DFT results

CaY2Se4 (P2/m), neutral calcium self-interstitial (Ca_i), supercell of 28 atoms | HSE06 hybrid DFT | calculated maximum bandgap in the neighbourhood of the Fermi energy 1.976 eV | calculated ε(lowest unoccupied) − ε(highest occupied) 0.000 eV
Rb2Sb2Al2O7 (P-3m1) | HSEsol | calculated energy gap 4.5 eV
CaAuZn3 (Cmcm) | r2SCAN+D3(BJ)-ATM+SOC | electronic density of states near the Fermi level (within about 0.2 eV) 0.401 states/eV per atom
magnesium indium selenide (I-42m), (101) surface plane, 15.5 Å slab | HSE06 hybrid DFT | avg. NN distance rNN 2.548 angstrom | vertical distance between the film's topmost and bottommost nuclei 14.64 angstrom | shortest interatomic distance d_min 2.451 angstrom
RuRhNiAl3 (P4mm) | PET-OMat-S (machine-learned potential) | Hill-averaged shear modulus GH 101.8 GPa | E_VRH 256.8 GPa | single-crystal elastic constant C11 292.0 GPa | single-crystal elastic constant C12 126.1 GPa | single-crystal elastic constant C13 114.5 GPa | single-crystal elastic constant C33 317.9 GPa
IrCo2 (P-6m2), (11-20) surface plane, 3.9 Å slab | DFT (PBEsol) (remark: not the ground state) | avg. NN distance rNN 2.360 angstrom | vertical distance between the film's topmost and bottommost nuclei 2.513 angstrom | shortest interatomic distance d_min 2.280 angstrom
La6P3As2Bi (C2/m) | DFT (PBEsol) | calculated ε(lowest unoccupied) − ε(highest occupied) 0.000 eV
AgZnInSe3 (Cm), (010) surface plane, 4.1 Å slab | optB88-vdW (remark: doubtful: it includes the strain energy of another functional's geometry) | surface energy σ 0.4 J m-2
Sn2GeSi4C3 (Cm) | OFR2 (remark: doubtful: it includes the strain energy of another functional's geometry) | formation energy referenced to the Cm phases of Sn3Si4C3 and Ge3Si4C3 -1.812 meV atom⁻¹
PbHgZn2Te4 (Pmm2), neutral zinc monovacancy (VZn), 32-atom simulation cell, with respect to the elemental phases | DFT (PBEsol) | defect formation enthalpy ΔHf 1.2 eV
Pd6Au2Ag (C2/m), neutral silver monovacancy (VAg), supercell of 36 atoms | optB88-vdW | electronic density of states near the Fermi level (within about 0.4 eV) 1.315 states/eV per atom
Pd7ZnAs2Te2 (C2/m), indium substituting for palladium (InPd) (6-fold site), substitution level 1/28 | r2SCAN meta-GGA | substitution energy 0.4 eV
Ba2Ca2PBiO (I4mm), neutral phosphorus monovacancy (VP), 35-atom simulation cell, with respect to the elemental phases | DFT (PBEsol) | defect formation enthalpy ΔHf 3.4 eV
ScSe2 (P-1), sheet, 1 ML | r2SCAN meta-GGA | valence band maximum below the vacuum level 6.4 eV
EuGa2Al2 (I4/mmm), (100) surface plane, 6.3 Å slab | DFT (PBEsol) | avg. NN distance rNN 2.691 angstrom | vertical distance between the film's topmost and bottommost nuclei 4.511 angstrom | shortest interatomic distance d_min 2.503 angstrom
InBP2 (R3m) | BLYP | electronic density of states near the Fermi level (within about 0.4 eV) 0.074 states/eV per atom
In3GaAl3P7 (Imm2), neutral antisite indium on the aluminum sublattice (InAl) (site 1 of 3), supercell of 28 atoms | TPSSh | calculated maximum bandgap in the neighbourhood of the Fermi energy 2.080 eV | calculated ε(lowest unoccupied) − ε(highest occupied) 2.080 eV
Na5RuO4 (C2/m) | SCAN+rVV10 | largest local spin magnetic moment μ_spin 2.223 μB
Mg2YCu2Ge2 (R-3m), tin substituting for germanium (SnGe), substitution level 1/8 | r2SCAN+SOC | electronic density of states near the Fermi level (within about 0.4 eV) 0.206 states/eV per atom
Zr3TiNb2N6 (P1), neutral zirconium monovacancy (VZr) (site 3 of 3), supercell of 24 atoms | DFT (PBEsol) | electronic density of states near the Fermi level (within about 0.4 eV) 0.309 states/eV per atom
CoPt2Ni3 (P-3m1), (10-10) surface plane, 9.1 Å slab | HSE06 hybrid DFT (remark: doubtful: it includes the strain energy of another functional's geometry) | surface energy σ 1.7 J m-2
WRu5, (10-10) film, approximately 8 Å in thickness, {11-20}-oriented in the parent hexagonal frame, cobalt in place of the outermost ruthenium | HSE06 hybrid DFT | electron work function 4.7 eV
dihafnium sulfide (P63/mmc), (11-20) surface plane, 5.0 Å slab | DFT (PBEsol) | electron work function 3.6 eV
Ba4Ag3Ga (Pmm2), neutral Ba vacancy (next to 3 Ag and 4 Ga), 32-atom cell, from the pure elements | HSE06 hybrid DFT (remark: doubtful: it includes the strain energy of another functional's geometry) | defect formation enthalpy ΔHf 1.6 eV
BeHg2PbS4 (P-42m) | r2SCAN meta-GGA | density 6.348 g/cm^3 | avg. NN distance rNN 2.341 angstrom | lattice parameter a 5.981 angstrom | lattice parameter c 5.452 angstrom | average distance from Hg to its 4 nearest neighbors 2.599 angstrom | average distance from Pb to its 4 nearest neighbors 2.793 angstrom
CrNi14Cu (P4/mmm), neutral Cr-on-Ni antisite (site 1 of 5), 32-atom cell, from the pure elements | r2SCAN meta-GGA (remark: doubtful) | defect formation enthalpy ΔHf 0.2 eV
UPO4Cl (Cmcm), (001) surface, 7.0 Å film | PBEsol+SOC | valence band maximum below the vacuum level 4.6 eV
Ag2Cu3 (P42/m), neutral Cu vacancy (next to 4 Ag and 8 Cu), 30-atom cell | r2SCAN+D3(BJ) | electronic density of states near the Fermi level (within about 0.4 eV) 0.276 states/eV per atom
Sr3Pt (P312), lanthanum substituting for strontium (LaSr), substitution level 1/18 | DFT (PBEsol) | electronic density of states near the Fermi level (within about 0.4 eV) 0.658 states/eV per atom
Pd2Au3In3 (P31m), silver substituting for gold (AgAu), substitution level 1/9 | HSE06 hybrid DFT | electronic density of states near the Fermi level (within about 0.4 eV) 0.183 states/eV per atom
In2Al3As5 (Cm), neutral antisite indium on the aluminum sublattice (InAl) (site 3 of 3), 30-atom simulation cell, with respect to the elemental phases | r2SCAN+D4 (remark: doubtful: it includes the strain energy of another functional's geometry) | defect formation enthalpy ΔHf 0.5 eV
In5GaTeSe5 (P3m1), neutral antisite gallium on the indium sublattice (GaIn) (site 4 of 5), 36-atom simulation cell, with respect to the elemental phases | rVV10 | defect formation enthalpy ΔHf 0.0 eV